Compound, Case, Functional, Remark, C_Q (e²qQ/h) of ⁷¹Ga [MHz]
am-InGaZnO4, "Ga atom (bonded to 4 O; 3.87 Å from the defect) at an O vacancy (charge 0; the missing O was bonded to 1 In and 3 Zn; nearest metals In at 1.5 Å, Zn at 2.0 Å, Zn at 2.1 Å, Zn at 2.2 Å and Ga at 3.9 Å)", HSE06 on r²SCAN geometries, such values missed their lab check; a learned potential made the glass, -9.9